Simulation summary

r2SCAN run on Sr2Au3CuGa4 (#21), Sn-for-Ga substitution (site 1 of 3), 1 in 12 finished: a-axis length = 6.277 Å, lattice parameter b = 6.322 Å, lattice parameter c = 10.61 Å, average bond length at the dopant site (4 nearest neighbors) = 2.773 Å, lattice volume change on a per-atom basis = 1.301 %
r2SCAN run on 21R-SiC (R3m), Pd substituting for Si (site 7 of 7), 4.76% Pd finished: a-axis length = 3.091 Å, lattice parameter c = 53.17 Å, average bond length at the dopant site (4 nearest neighbors) = 2.065 Å, lattice volume change on a per-atom basis = 1.363 %